Computed values

Crystal & Symmetry & Method & Result & experiment \\
\hline
cubic K2O6RuY & Fm-3m & r²SCAN & density 4.354 g/cm³; mean distance to the nearest neighbour 2.121 Å; lattice constant a 8.220 Å; mean distance from the Y site to its 6 nearest neighbours 2.232 Å & - \\
tetragonal InPt3 & I4/mmm & r²SCAN & density 17.88 g/cm³; mean distance to the nearest neighbour 2.818 Å; lattice constant a 4.090 Å; lattice constant c 15.55 Å; mean distance from the Pt site to its 12 nearest neighbours 2.845 Å & InPt3 (yixunite, Pm-3m): density = 18.33 g/cm³ (given as specific gravity) \\
rhombohedral AlPPb & R3m & r²SCAN & density 5.698 g/cm³; mean distance to the nearest neighbour 2.502 Å; lattice constant a 3.797 Å; lattice constant c 37.14 Å; mean distance from the Pb site to its 4 nearest neighbours 3.315 Å & - \\
cubic AuBe2 & Fd-3m & r²SCAN & density 10.88 g/cm³; mean distance to the nearest neighbour 2.394 Å; lattice constant a 6.403 Å; mean distance from the Au site to its 16 nearest neighbours 2.684 Å & - \\
trigonal Mg5Se2Te4Zn & P3m1 & r²SCAN & density 3.906 g/cm³; mean distance to the nearest neighbour 2.652 Å; lattice constant a 4.403 Å; mean distance from the Mg site to its 4 nearest neighbours 2.708 Å & - \\
Li2YLuSeS3 & Pm & r²SCAN & density 4.563 g/cm³; mean distance to the nearest neighbour 2.695 Å; lattice constant a 6.646 Å; lattice constant b 3.901 Å; lattice constant c 6.770 Å; β of the conventional cell 110.1 ° & - \\
cubic Bi3Ga4Sb & P-43m & r²SCAN & density 6.837 g/cm³; mean distance to the nearest neighbour 2.705 Å; lattice constant a 6.296 Å; mean distance from Sb to its 4 nearest neighbours 2.684 Å; mean distance from Bi to its 4 nearest neighbours 2.741 Å & - \\
monoclinic silver thioaluminate & C2/c & r²SCAN & density 3.929 g/cm³; mean distance to the nearest neighbour 2.380 Å; lattice constant a 8.605 Å; lattice constant b 9.117 Å; lattice constant c 5.827 Å; β of the conventional cell 132.6 ° & AgAlS2 (chalcopyrite, I-42d): density = 3.94 g/cm³ \\